{"compound": "ligand dissociation step AlH2(Me-amd)(ad) → AlH2(ad) + Me-amd(ad) on rhodium (111)", "system": "Me-amd: N,N'-dimethylacetamidinate", "method": "rev-vdW-DF2", "remark": "this method puts whole depositions too far uphill; a bond is so stretched that an adsorbate may be little more than its pieces", "ΔE_rxn (species adsorbed separately) [eV]": 0.61}